Calculated properties

Ru(0001) + adatom, added Ru atom (originally bonded to 3 Ru) carrying 3 CO, 1.57 nm² slab cell / r2SCAN+rVV10 (remark: a state may be metastable; its electronic state is in doubt) / Bader charge q of the ruthenium atom: 0.55 e / total net charge on the ligands (Bader): -1.07 e / outward displacement of the Ru atom: 0.40 angstrom / bond length from the Ru atom to its nearest bonded surface atom: 2.50 angstrom / N_b(Ru–surface), remaining: 3
amorphous In-Ga-Zn oxide (In:Ga:Zn = 10:1:1), In atom (bonded to 5 O; 3.88 Å from the defect) at an O vacancy (charge 0; the missing O was bonded to 3 In; nearest metals In at 1.3 Å, In at 1.9 Å, In at 2.5 Å, In at 3.6 Å and In at 3.6 Å) / LAK on r2SCAN geometries (remark: such values missed their lab check, which had only other elements; a learned potential made the glass; includes a lasting rearrangement of the glass) / ¹¹⁵In nuclear quadrupole coupling constant (C_Q): 135 MHz
amorphous InGaZnO₄ (a-InGaZnO₄), O atom (bonded to 1 Ga and 2 Zn; 3.01 Å from the defect) at an O vacancy holding two H (charge 0; as two H on metals; the missing O was bonded to 1 In, 1 Ga and 1 Zn; nearest metals Ga at 1.8 Å, Zn at 2.2 Å, In at 2.3 Å, Zn at 2.8 Å and Ga at 3.6 Å) / HSE06 on r2SCAN geometries (remark: such values missed their lab check; a learned potential made the glass; includes a lasting rearrangement of the glass) / ¹⁷O QCC (C_Q): 4.83 MHz
reaction CpH* → (Cp)* + H* on Rh(111) precovered with 7.9 CO per nm², slab cell with a surface area of 1.01 nm² / RPBE//rev-vdW-DF2 (remark: any barrier to entering the layer is left out) / E_TS − E(gas-phase reactant): 0.79 eV
Si(111), with one F on each top Si atom, etch step (*Si)3Si• + CF4(g) → (*Si)3SiF + CF3(g) (the dangling bond taking F from CF4), 1.15 nm² cell / rev-vdW-DF2//r2SCAN+rVV10 (remark: r2SCAN+rVV10 missed its lab check on barriers; semilocal DFT tends to lower or remove radicals' barriers) / forward activation barrier starting from the adsorbed reactant: 0.90 eV / transition-state energy vs. reactants at infinite separation: 0.77 eV / reverse barrier from the adsorbed products: 1.07 eV / overall barrier including desorption (largest rise from any state to a later one): 0.90 eV
Na₃Pt₄Ge₄ (I-43m), r²SCAN geometry / PBEsol + Boltzmann transport with a constant mean free path (remark: not checked against measurements) / relative resistivity change in a transverse magnetic field (orbital effect, averaged over three axes, B times mean free path of 100 T nm): 2.4 % / relative resistivity change in a transverse magnetic field (orbital effect, averaged over three axes, B times mean free path of 1000 T nm): 36 % / longitudinal orbital MR ratio [ρ(B) − ρ(0)]/ρ(0) at Bℓ = 100 T nm, three-axis mean: 1.4 % / longitudinal orbital MR ratio [ρ(B) − ρ(0)]/ρ(0) at Bℓ = 1000 T nm, three-axis mean: 18 %
a Si dangling bond (backed by three C) near the interface of SiO2 on 4H-SiC(11-20), 0.8 Å into the 4H-SiC from interface 2, total charge +1, reaction: Si-H → bare Si + H in a nearby bond / HSE06 + transition-state theory with a kT/h prefactor (remark: one path at one site in one model; this method missed its lab check) / log10 k_r (s⁻¹, ZPE-corrected, T = 125 °C): 8.5 / log10 k_r (s⁻¹, ZPE-corrected, T = 400 °C): 10.5
MoCl dissociation step (MoCl(a) → Mo(a) + Cl(a)) on Mo(321) with an existing silicon adlayer of 16.2 atoms/nm², slab cell with a surface area of 1.11 nm² / RPBE//rev-vdW-DF2 (remark: this method puts whole depositions too far uphill; the surface itself rearranges; the layer rearranges into a higher form than its reference, and a lower one may exist) / reaction energy for separately adsorbed reactants and products: 0.13 eV
α-Al₂O₃ (R-3c), Hᵢ–C_O complex, charge +3, C1 symmetry, local vibrational mode: the highest of 4, mainly a stretch of C-H / DFT (r2SCAN) / mode kinetic energy fraction on the defect H: 0.93 / mode kinetic energy fraction on the defect C: 0.07 / angle of the mode eigenvector to the crystallographic c axis at the defect's hydrogen atom: 70 degrees
a-Si₃N₄ with 4.3 NH₂/nm² and 4.3 NH/nm², reaction Ru(tmm)(CO)3 → Ru(tmm)(CO)2* + CO (Ru(tmm)(CO)3 = tricarbonyl(trimethylenemethane)ruthenium) at a full inhibitor layer of pivalic acid (bound by tBuCOOH + NH2* → C5H9O2* + NH3; 3.4 per nm²), less one molecule per cell,, in-plane cell area 1.16 nm² / ωB97M-V//r2SCAN+rVV10 (remark: not checked against measurements; an unconfirmed saddle; its edge-sharing tetrahedra may be unusually reactive; one patch of a glass that a learned potential made; the slab has a lower form) / E_TS − E(separated reactants): 1.83 eV / E_TS − E_IS, with the adsorbed state as initial state (IS): 2.65 eV / E_TS(inhibited) − E_TS(uninhibited), each at its best site: 0.98 eV
NiSi (Pnma), dissolved Li, rich limits set by the pure elements or spontaneous vacancies, ignoring other compounds / RPBE on r2SCAN geometries (remark: not checked against measurements) / Ni-rich equilibrium activation enthalpy of interstitial diffusion, with its most stable site as the zero of energy: 3.22 eV / Si-rich equilibrium activation enthalpy of interstitial diffusion, with its most stable site as the zero of energy: 2.29 eV
Pt₂Al₃ (P-3m1), Ptᵢ / DFT (r2SCAN) (remark: not checked against measurements) / activation volume of migration in the basal plane: 6.2 Å³ / in-plane attempt frequency ν* (Vineyard), basal plane: 1.8 THz / absolute value of the imaginary vibrational frequency at the transition state for diffusion within the basal plane: 1.7 THz
the gas-phase dissociation GaMe2(OEt)⁺ → GaMe2⁺ + OEt / ωB97M-V//ωB97X-D3(BJ) (remark: not checked against measurements; a structure keeps a stray imaginary mode) / ΔE_diss(0 K): 1.23 eV
clean (-111) face of ZrO₂ in the monoclinic phase, C atom (bonded to 2 H, O and C) of intact adsorbed EtOH, adsorption density 0.75 nm⁻² / r2SCAN ΔSCF on r2SCAN+rVV10 geometries (remark: not checked against measurements) / core-level C 1s binding-energy shift (relative to C bonded to 2 H, O and C in gaseous EtOH): -0.52 eV / initial-state part of the C 1s shift (relative to C bonded to 2 H, O and C in gaseous EtOH): 0.89 eV / final-state (screening) part of the C 1s shift (relative to C bonded to 2 H, O and C in gaseous EtOH): -1.41 eV
isolated slab with 6 metal-atom layers built from bulk ferroelectric Pca21 HfO₂ in the (001) orientation, [001] polar axis, oxygen replaced with nitrogen on the positive face and with fluorine on the negative, 1 per face per 26 Å² cell / one-shot HSE06 on r2SCAN+rVV10 orbitals and geometries (remark: not checked against measurements; the k-mesh can miss a band edge) / electron affinity χ of the positively poled surface, referenced to the bulk conduction band minimum: 1.91 eV / electron affinity E_vac − E_C (bulk E_C, surface with negative bound polarization charge): 2.24 eV
amorphous Ga-Zn oxide (Ga:Zn = 1:1), Zn atom (neighbours O at 1.92, 1.94 and 2.14 Å; H at 1.68 Å; nearest metal Zn at 3.05 Å; 1.68 Å from the defect) at an O vacancy holding one H (charge +1; as H on metal; the missing O was bonded to 2 Ga and 2 Zn; nearest metals Zn at 1.8 Å, Zn at 2.0 Å, Ga at 2.5 Å, Zn at 3.0 Å and Ga at 3.0 Å) / r2SCAN ΔSCF (remark: not checked against measurements; a learned potential made the glass; without the cell's charged background, about 0.2 eV higher per unit of positive charge) / zinc 2p core-level binding energy minus its mean value in the film without defects: 0.03 eV
gas-phase electron-impact dissociative ionization e + NiPr₂ → CH₃CHNCH(CH₃)₂⁺ + CH₃ + 2e, parent molecule: diisopropylaminyl radical / PBE0-D3(BJ)//ωB97X-D3(BJ) (remark: not checked against measurements) / thermodynamic threshold (T = 0 K): 9.16 eV
amorphous In-Ga-Zn-O (In:Ga:Zn = 3:1:2), O atom (neighbours In at 2.10 Å (which has 5 O), In at 2.18 Å (6 O), In at 2.25 Å (5 O), In at 2.32 Å (5 O); 1.45 Å from the defect) at an O vacancy holding one H (charge -1; as H on metal; the missing O was bonded to 3 In and 1 Zn; nearest metals Zn at 1.7 Å, In at 2.1 Å, In at 2.4 Å, In at 2.5 Å and In at 3.5 Å) / HSE06 on r2SCAN geometries (remark: such values missed their lab check; a learned potential made the glass; it may ionize in a larger cell; metals trap two of the electrons, and in HSE06 such forms are almost never as stable as charge +1; the sign means little, as η is near 1) / ¹⁷O QCC (C_Q): -3.08 MHz / quadrupolar asymmetry parameter η_Q: 0.93
Hf₀.₅Zr₀.₅O₂ in space group Pca2₁ (No. 29), (001) thin film under 0% biaxial strain, one quasirandom Hf₁₆Zr₁₆O₆₄ supercell / DFT-PBEsol (remark: not checked against measurements) / mean static dielectric constant at fixed strain: 24.2 / low-frequency dielectric constant along the growth direction at constant strain: 24.6 / mean high-frequency relative permittivity: 5.33 / long-axis (a) static dielectric constant, strain-clamped: 21.3 / static dielectric tensor component ε_22 at constant strain: 26.8 / static dielectric constant parallel to the polarization axis c at constant strain: 24.6
amorphous In-Ga-Zn oxide (In:Ga:Zn = 3:1:1), In atom (bonded to 6 O at 2.10 to 2.35 Å), defect-free, quenched sample 2 / LAK on r2SCAN geometries (remark: such values missed their lab check, which had only other elements; a learned potential made the glass) / ¹¹⁵In nuclear quadrupole coupling constant (C_Q): -264 MHz
N-doped 2H-MoS₂ (P63/mmc, 6.25% of S sites substituted, 2.3×10²¹ cm⁻³), layered crystal in bulk form, neutral dopant superlattice, r2SCAN+rVV10 cell parameters of the undoped host, SOC excluded / HSE06 on r2SCAN+rVV10 geometries (remark: not checked against measurements) / calculated forbidden energy gap of the dopant-free host: 1.489 eV
perovskite SrTiO3 with 1 In for Ti and 1 Nb for Ti in 4 formula units, lowest arrangement found, stress-free, space group P1, pseudocubic axes a ≤ b ≤ c, single domain at 0 K and fixed strain / r2SCAN+rVV10 with PBEsol's Born charges and ε∞ (remark: this method missed its lab check; functionals disagree on how polar it is; the cell is polar, so this may be a frozen ferroelectric's response; omits the quantum motion that keeps real SrTiO3 non-polar) / mean static dielectric constant ε_0: 93.8 / static relative permittivity along the a axis: 62.0 / static dielectric tensor component ε_bb: 72.7 / static permittivity parallel to the c axis: 147
gaseous WS2, name: tungsten disulfide / ωB97X-D3(BJ) (remark: a ground state's spin is unsure) / zero-point vibrational energy: 0.082 eV
rutile TiO2 with 2 Lu for Ti and 1 O vacancy in 8 formula units, lowest arrangement found, stress-free, space group Imm2 / r2SCAN+rVV10 (remark: not checked against measurements; 4f levels left out) / proportion of the valence band edge derived from oxygen states: 0.99 / Ti-projected weight of the conduction band edge: 0.89 / O-projected weight of the conduction band edge: 0.09